the reaction cyclo[CCH(O)CH2CH2CCHCH2CH2]* → cyclo[CCH(O)CH2CH2CCHCHCH2]* + H* on Rh(100) was studied in harmonic transition-state theory on optB88-vdW//rev-vdW-DF2 (remark: the same calculation in rev-vdW-DF2 missed its lab check on barriers; the path may rise further; only an estimate, as no saddle converged), where its log10 of the forward rate coefficient in s⁻¹ at 200 °C equals 9.7, its log10 of the forward rate coefficient in s⁻¹ at 300 °C equals 10.3, its log10 of the forward rate coefficient in s⁻¹ at 400 °C equals 10.6 and its log10 of the site-normalized backward rate constant in s⁻¹ at unit coverages, 300 °C equals 4.6.